First-principles data

- ScGe2SbS5, sheet: r²SCAN (remark: doubtful) IP 6.58 eV
- AgLi2HF2 (space group P-3m1), (0001) biaxial strain, ε = -1.5%: GGA-PBEsol DOS within ~0.2 eV of EF 0.089 states/eV per atom, energy difference ΔE with respect to the unstrained lattice 1.786 meV/atom, ⟨σ∥⟩ (tension positive) -1.967 GPa
- intermetallic IrCuAl6 (space group P-6m2): GGA-PBEsol DOS within ~0.2 eV of EF 0.333 states/eV per atom
- CsRbPb2I6 (space group P4/mmm), at 6 GPa: LAK calculated smallest direct gap 0.997 eV
- scandium orthophosphate (ScPO4) (space group I-4), (001) biaxial strain, ε = +1.6%: GGA-PBEsol calculated smallest direct gap 5.114 eV
- Ge2CO6 (space group C222), on the lattice of Si2CO6: GGA-PBE mean nearest-neighbor separation 1.507 Å, Ge-site bond length averaged over the 4 nearest neighbours 1.697 Å
- Sn2Sb2Se5 (space group Cm), -1% uniaxial strain along [100]: GGA-PBE average volume per atom 29.2 Å3/atom
- YPaO4 (yttrium protactinium oxide) (space group I41/amd), (001) biaxial strain, ε = +3%: r²SCAN ε(0) 27.1
- intermetallic TaW4Ru3 (space group P4/mmm): PW91 average volume per atom 15.6 Å3/atom
- B1 yttrium mononitride, uniaxial strain ε = -4.5% along [110]: HSE calculated energy gap 0.76 eV; vs observed: unstrained YN (Fm-3m): band gap = 1.5 eV
- ordered Sn0.25Ge0.75O2 (space group Immm): GGA-PBE calculated smallest direct gap 1.225 eV
- Fe3Co2Ni7 (space group Pmmm), -2% biaxial strain in the (001) plane: MACE-MPA-0 (machine-learned potential) energy difference ΔE with respect to the unstrained lattice 8.125 meV/atom, ⟨σ∥⟩ (tension positive) -6.125 GPa